1. In5AlN5As in P3m1, Si substituting for Al, 1 in 4: PBEsol (remark: doubtful) ΔE_sub 1.2 eV
2. Ga4P3As in I-42m, Si(As), substitution level 1/4: HSE06 computed largest eigenvalue gap in the neighborhood of the Fermi level 1.785 eV, computed E_gap (HOMO-LUMO) 0.000 eV [measured: GaP0.75As0.25 (alloy, F-43m): band gap = 2.12 eV (300 K, indirect, single-crystal epitaxial film, optical measurement)]
3. BiAlO3 (bismuth aluminum oxide) in Pcca, (001) slab, 14.7 Å thick: HSE06 surface formation energy 1.6 J/m²
4. Ca3V2O8 (calcium vanadium oxide) in C2/m, Fe(Ca) (site 1 of 2), substitution level 1/12: r2SCAN (remark: doubtful: the cell's symmetry or starting geometry may have kept it from a lower structure) ΔE_sub 5.5 eV
5. (10-10)-oriented intermetallic WPt5 surface in R32, 8.3 Å thick: LDA computed band gap E_g 0.0 eV
6. YSc4AlN6 (yttrium scandium aluminum nitride) in C2/m, (100) slab, 9.5 Å thick: LDA (remark: doubtful: the cell's symmetry or starting geometry may have kept it from a lower structure) computed minimum direct band gap 0.444 eV
7. BaPtZn3 in I4mm: r2SCAN+SOC N(E) within ~0.4 eV of E_F 0.486 states/eV per atom
8. Ta2NbSe6H3 in Cm: mBEEF (remark: doubtful) m_e* 0.60 m_e
9. Mo9NiSi6 (molybdenum nickel silicide) in C2, neutral V(Mo) (15-fold site), 32-atom simulation cell, with respect to the elemental phases: PET-OMat-S (machine-learned potential) defect formation energy 1.9 eV
10. Ba2TiO4 in P21/c, Fe substituting for Ti, 1 in 4: DD-PBE0 computed largest eigenvalue gap in the neighborhood of the Fermi level 3.478 eV, computed E_gap (HOMO-LUMO) 3.478 eV, net μ_spin per cell 4 μB, maximum atom-resolved spin moment 3.112 μB
11. SnGe3Si in Cm, In(Ge) (site 1 of 6), substitution level 1/18: LDA (remark: doubtful: it includes the strain energy of another functional's geometry) ΔE_sub 0.5 eV
12. intermetallic Ba2IrCu in R3m, Ag(Cu), substitution level 1/7: HSE06 N(E) within ~0.4 eV of E_F 0.506 states/eV per atom
13. SmOF in Pnma: v2-sregTM maximum atom-resolved spin moment 4.884 μB
14. stannite Cu2ZnGeSe4, Ir(Ge), substitution level 1/4: TM (remark: doubtful: it includes the strain energy of another functional's geometry) ΔE_sub 2.1 eV
15. Sr4Cu4Si7Ge in Cm: PBEsol volume per atom 19 Å³/atom
16. Mn in Cmcm, neutral H interstitial, 24-atom cell: r2SCAN N(E) within ~0.4 eV of E_F 1.161 states/eV per atom